RPBE-D3//r2SCAN+rVV10 predicts that Hf(NMe2)4 adsorbed on Si0.5Ge0.5(100), with OH on each dimer's Si and H on its Ge, on alternate sides of the row (coverage 0.82 per nm², intact) (remark: not checked against measurements; one random arrangement of the alloy; at best metastable, as a reacted form is lower in r2SCAN+rVV10) has an adsorption energy (negative if bound) of -0.87 eV.

transition-state theory on optB88-vdW//r2SCAN+rVV10 gives the reaction MoOCl4 → MoOCl3* + Cl* on pristine Cu(100) (supercell area 1.01 nm², p_gas = 10 Pa) (remark: r2SCAN+rVV10 missed its lab check on sticking probabilities; a structure isn't fully relaxed; an upper limit; no saddle was found) a log10 of the net rate per site in s⁻¹, ignoring competing reactions (150 °C) of 4.2, a log10 of the net rate per site in s⁻¹, ignoring competing reactions (250 °C) of 4.2, a log10 of the net rate per site in s⁻¹, ignoring competing reactions (350 °C) of 4.1 and a log10 of the net rate per site in s⁻¹, ignoring competing reactions (450 °C) of 4.1.

ωB97M-V/SMD//B3LYP-D4 with 12 explicit outer waters and a learned potential's vibrations predicts that the aqueous conversion of [In(C4H4O6)(OH)(H2O)2] (octahedral, singlet, ligand bound by 1 alcohol OH and 2 carboxyl O, protonated at alcohol O and coordinated alcohol O) to [In(C4H4O6)(OH)(H2O)5] (pentagonal bipyramidal, singlet, ligand bound by 1 carboxyl O, protonated at alcohol O ×2) (balanced by liquid water; ligand, in any protonation state: L-tartrate) (remark: not checked against measurements; unsure by about 10 kJ/mol) has a standard Gibbs energy change at 25 °C of 21.0 kJ/mol.

LAK predicts that extra O atom at an interstitial site in an Ru(0001)/a-Al2O3/Ru(0001) sandwich (distance to the outermost electrode plane 1.4 Å, interface 1, sheet density 10.5×10¹³ cm⁻²) (remark: one site in one model) has a number of Bader electrons that the electrode gains from the defect of -1.06 and a Bader charge of the O atom of -1.38 e.

PBE0-D3(BJ) on r2SCAN+rVV10 geometries gives the reaction Si-O + H2O → Si-OH + H-O of one molecule with one Si-O bond in amorphous SiOCN network in which 11% of the atoms are hydrogen (simulation cell Si40O40N18C10H14) (at a single typical bond 1.66 Å long, where the attacked Si has 2 Si–O, 1 Si–N and 1 Si–C bonds and the leaving O has 2 O–Si bonds 120° apart) (remark: not checked against measurements; the glass is a bond-switching model) an energy of the molecule beside the bond before it reacts (relative to the free gas and the empty glass) of -0.42 eV.

rev-vdW-DF2 gives the band of the As-H stretch of AsH bonded to As and two Ga (4 modes per cell) on GaAs(100)-(2×2), ending in As dimers with one H each (1.3 nm² cell) a mean length of the stretching bonds of 1.530 Å.

harmonic transition-state theory on r2SCAN+rVV10//rev-vdW-DF2 gives the reaction CH3CHCH* → CH3CCH* + H* on Si-terminated NbSi2(10-12) (remark: the same calculation in rev-vdW-DF2 missed its lab check on barriers) a log10 of the forward rate constant in s⁻¹ (200 °C) of 6.5, a log10 of the forward rate constant in s⁻¹ (300 °C) of 7.5, a log10 of the forward rate constant in s⁻¹ (400 °C) of 8.2 and a log10 of the backward rate constant in s⁻¹ (300 °C, per site at unit coverages) of 4.8.

HISS predicts that interstitial H near the interface of pseudomorphic Al0.25Ga0.75As on GaAs(001) (5.6 Å into the Al0.25Ga0.75As from interface 1, bonded to 1 As + 1 Ga at charge +1, bonded to 1 Al at charge -1) (remark: one site in one model; the same calculation in HSE06 missed its lab check) has an effective correlation energy U (charge 0) of -0.97 eV.

transition-state theory on ωB97M(2)//PBE0-D3(BJ) predicts that the gas-phase reaction P(NEtMe)3 → PH(NEtMe)2 + MeN=CHMe (remark: not checked against measurements) has a log10 of the high-pressure rate constant in s⁻¹ (200 °C) of -17.2, a log10 of the high-pressure rate constant in s⁻¹ (300 °C) of -11.8 and a log10 of the high-pressure rate constant in s⁻¹ (400 °C) of -8.0.

HSE gives a Si dangling bond backed by three C near the nitrided SiO2/4H-SiC interface on the polar faces (0.7 Å into the 4H-SiC from interface 1, the Si face, (0001), of 4H-SiC against nitrided SiO2, total charge 0, reaction: Si• + HF → Si-F + H) (remark: one path at one site in one model; the reactants have a lower arrangement; not checked against measurements) a forward barrier of 1.01 eV.

r2SCAN with semicore states predicts that a Zn atom (bonded to 4 O at 1.92 to 2.12 Å) in amorphous In-Ga-Zn oxide (In:Ga:Zn = 3:1:2) (defect-free, quenched sample 7) (remark: such values missed their lab check; a learned potential made the glass) has a quadrupole coupling C_Q of ⁶⁷Zn of -28.8 MHz.

dielectric-dependent range-separated hybrid r2SCAN predicts that substitutional Au on the S site in freestanding 1T-HfS2 monolayer has a most stable charge with Fermi level in mid gap of 1 e, a highest stable charge of 1 e and a lowest stable charge of 0.00 e.

r2SCAN+rVV10 predicts that (Sc, Ta)-codoped t-Hf0.5Zr0.5O2 (P42/nmc) with dopants on 3.12% and 3.12% of cation sites, respectively (unstressed, disorder represented by a single Hf15Zr15ScTaO64 quasirandom cell) has an effective coordination number of Ta of 4.6, a mean bond length of Ta of 1.952 Å, an effective coordination number of O of 3.3 and a mean bond length of O of 2.139 Å.

binary-encounter-Bethe (BEB) theory on Hartree-Fock orbitals with an ωB97M-V threshold gives gaseous IrBr4 (name: iridium tetrabromide) (remark: not checked against measurements; its ionization threshold is unsure; Hartree-Fock's electronic state may differ from DFT's; a ground state's spin is unsure) an electron-impact ionization rate coefficient (Maxwellian electrons, kT = 2 eV) of 4.6e-16 m³/s, an electron-impact ionization rate coefficient (Maxwellian electrons, kT = 3 eV) of 4.1e-15 m³/s, an electron-impact ionization rate coefficient (Maxwellian electrons, kT = 5 eV) of 2.8e-14 m³/s and an electron-impact ionization rate coefficient (Maxwellian electrons, kT = 10 eV) of 1.4e-13 m³/s.

ωB97X-D3(BJ) predicts that gaseous Sn(CH2Ph)Cl3⁺ (doublet, cation of: (benzyl)trichlorotin) has a Sn-C distance (center to ligand) of 2.219 Å, a shortest Sn-Cl distance (center to ligand) of 2.259 Å, a longest Sn-Cl distance (center to ligand) of 2.269 Å, a C-Sn-Cl angle of 106 degrees, a smallest Cl-Sn-Cl angle of 112 degrees and a largest Cl-Sn-Cl angle of 113 degrees.

r2SCAN ΔSCF on HSE06 geometries predicts that a Ga atom (bonded to 3 O at 1.85 to 1.98 Å and 1 Zn at 2.48 Å; 5.2 Å from the defect's centre; 1.1 Å into the amorphous In3GaZn2O8 from the interface) at an O vacancy with added H (charge +1; 0.4 Å into the amorphous HfO2 from the interface) in a stack of HfO2 on In3GaZn2O8 (both amorphous) (remark: atoms' shifts narrowly missed their lab check; one small model of the interface; atoms move off their sites; the passivant doesn't stay bonded at the defect) has a core-level Ga 2p binding-energy shift (relative to the mean line inside the amorphous In3GaZn2O8 without the defect) of -0.14 eV.

HSE gives vanadium (V, which isn't a vacancy) on In's site in zinc-blende InAs in F-43m (with the pure elements as reservoirs) (remark: a hybrid suits this metal reservoir poorly; not checked against measurements) a formation energy with Fermi level in mid gap of -0.02 eV, a most stable charge with Fermi level in mid gap of 0.00 e and a formation energy with Fermi level at valence band top (charge 0) of -0.02 eV.

RPBE gives Ru self-diffusion in bulk hcp Ru (remark: the same calculation in r2SCAN missed its lab check) a migration barrier of the Ru vacancy of 2.19 eV and a migration barrier of the Ru self-interstitial of 0.00 eV.

RPBE//rev-vdW-DF2 gives SiH3 adsorbed on Mo(110) with an Cl precoverage of 5.3 nm⁻² (in-plane cell area 1.12 nm²) (remark: the same calculation in rev-vdW-DF2 missed its lab check on clean surfaces; the layer rearranges into a higher form than its reference, and a lower one may exist) a formation energy (against SiH4(g) and H2(g)) of -0.93 eV and a change in adsorption energy from the clean surface (positive if weaker) of 0.68 eV.

r2SCAN+rVV10 gives cubic zinc-blende Al0.75Sc0.25N with 16.7% of the cations substituted by Ga (unstressed, disorder represented by a single Al28Sc12Ga8N48 quasirandom cell) an effective coordination number of Al of 4.0, a mean bond length of Al of 1.907 Å, an effective coordination number of Sc of 4.0, a mean bond length of Sc of 2.065 Å, an effective coordination number of Ga of 4.0 and a mean bond length of Ga of 1.958 Å.

one-shot HSE06 on r2SCAN+rVV10 orbitals and geometries predicts that an unsupported (110) slab of rutile SnO2 (space group P42/mnm) containing 4 cation layers (2×1 in-plane cell, uptake of 1 NH3 per face per 43 Å²) (remark: not checked against measurements; sensitive to the arrangement of H; a one-shot gap may be too wide; the k-mesh can miss a band edge) has an electron affinity (mean of both faces) of 4.12 eV and a calculated band gap (counting any surface states) of 2.7 eV.

HSE06 on r2SCAN+rVV10 geometries predicts that Gd substituting for Zr at the 180° domain wall on (100) in ferroelectric orthorhombic (Pca2_1) ZrO2 (with the tetragonal pattern reversed and the polar layers in register, charge -1, defect at (0, 0, 0) of the non-polar parent's cell, one defect per 51 Å² of wall, wall moving with oxygen crossing the cation plane) (remark: not checked against measurements) has a barrier for the same area of wall without the defect of 0.079 eV.

r2SCAN+rVV10 gives the surface obtained by adsorbing 7.2 HCl per nm² on bare a-Al2O3 (surface area of 1.11 nm² per cell) (remark: a rebuilt layer, which a real surface needn't reach; from a provisional projection; one patch of a glass that a learned potential made) a mean H-O ICOHP (added H bonded to 1 O) of -8.92 eV and a mean H-O bond order ICOBI (added H bonded to 1 O) of 0.73.

r2SCAN+rVV10 gives the reaction O-HfBr3* + NH3 → O-HfBr2(NH2)* + HBr (co-reactant's ligand exchange; following O-H* + HfBr4 → O-HfBr3* + HBr; the grafted Hf is bonded to one O and one OH of the surface) on α-cristobalite SiO2(101) with 4.9 single Si-OH groups per nm² (A = 1.63 nm² per surface cell) a length of the new Hf-N bond in the product of 2.06 Å and a length of the new H-O bond in the product of 0.98 Å.